Computed values

At the rev-vdW-DF2//r2SCAN+rVV10 level, 1,2,4-triazole adsorbed on bare α-MoO3(010) (intact molecule, surface coverage 0.77 nm^-2) shows an adsorption energy (negative if bound) of -0.30 eV.
According to rev-vdW-DF2, CH2CHCHCH2 adsorbed on the Ru(10-15) surface (remark: this method missed its lab check) has an adsorption energy (negative if bound) of -3.16 eV and a formation energy (against CH4(g) and H2(g)) of 1.61 eV.
According to ωB97M-V//r2SCAN+rVV10, Hf(NEt2)4 adsorbed on hydroxylated monoclinic HfO2(-111), with 2.3 terminal OH and 2.3 bridging OH per nm² (coverage 0.57 per nm², intact) (remark: not checked against measurements; at best metastable, as a reacted form is lower in r2SCAN+rVV10) has an adsorption energy (negative if bound) of -1.80 eV.
At the HSE06-D3//r2SCAN+rVV10 level, SiH3(NEt2) adsorbed on α-quartz SiO2(0001) with 9.7 geminal silanols per nm² (intact molecule, surface coverage 0.70 nm^-2) (remark: the same calculation in r2SCAN+rVV10 missed its lab check) shows an adsorption energy (negative if bound) of -0.68 eV.
At the optB88-vdW//rev-vdW-DF2 level, SiH3CH3 adsorption on Si-terminated MnP-type RhSi(011), axes ordered b < a < c (remark: the same calculation in rev-vdW-DF2 missed its lab check) shows an adsorption energy (negative if bound) of -0.47 eV and a formation energy (against CH4(g), SiH4(g) and H2(g)) of -0.22 eV.
According to RPBE//rev-vdW-DF2, SiH2F2 adsorbed on Mo(111) (remark: the same calculation in rev-vdW-DF2 missed its lab check; some starts fell apart, so it may be short-lived) has an adsorption energy (negative if bound) of -0.85 eV and a formation energy (against HF(g), SiH4(g) and H2(g)) of -3.07 eV.
According to ωB97M-V//r2SCAN+rVV10, InMe3 adsorbed on amorphous Al2O3 with 7.2 F per nm² (coverage 0.90 per nm², intact) (remark: not checked against measurements; one small patch, and a learned potential made the glass; the surface is metastable, as it has a lower form; at best metastable, as a reacted form is lower in r2SCAN+rVV10; a bond of the surface opens) has an adsorption energy (negative if bound) of -0.93 eV.
According to HSE06-D3//r2SCAN+rVV10, HfCp(NMe2)3 adsorbed on amorphous Si2N2O with 1.7 NH2, 3.4 OH and 3.4 NH per nm² (intact molecule, surface coverage 0.85 nm^-2) (remark: not checked against measurements; one small patch, and a learned potential made the glass; the surface is metastable, as it has a lower form) has an adsorption energy (negative if bound) of -1.07 eV.
At the optB88-vdW//rev-vdW-DF2 level, CH3CHNCH3 adsorbed on Al-terminated θ-CuAl2(001) (remark: the same calculation in rev-vdW-DF2 missed its lab check) shows an adsorption energy (negative if bound) of -2.24 eV and a formation energy (against CH4(g), NH3(g) and H2(g)) of 1.17 eV.
According to ωB97M-V//r2SCAN+rVV10, SF6 on 4H-polytype SiC(0001) whose top Si atoms each carry one H (intact molecule, surface coverage 1.02 nm^-2) (remark: not checked against measurements) has an adsorption energy (negative if bound) of -0.19 eV.
At the rev-vdW-DF2 level, CH3Cl(ads) on CoSi2(110) with Co/Si termination (remark: this method missed its lab check) shows an adsorption energy (negative if bound) of -0.55 eV and a formation energy (against CH4(g), HCl(g) and H2(g)) of 0.30 eV.
According to rev-vdW-DF2//r2SCAN+rVV10, Cl/GaN(10-10) (atomic adsorption, surface precovered with one OH per top Ga and one H per top N) (1.01/nm² coverage) (remark: not checked against measurements) has an adsorption energy (negative if bound) of -1.00 eV and an adsorption energy (against half a free Cl2 molecule) of 0.42 eV.